* K2ZnBr4 (space group P21), holes: HSE06 + spin-orbit coupling thermoelectric power at 900 K and a carrier density of 1e+18 cm⁻³ 732 uV/K, thermoelectric power at 900 K and a carrier density of 1e+19 cm⁻³ 534 uV/K, thermoelectric power at 900 K and a carrier density of 1e+20 cm⁻³ 337 uV/K, thermoelectric power at 900 K and a carrier density of 1e+21 cm⁻³ 149 uV/K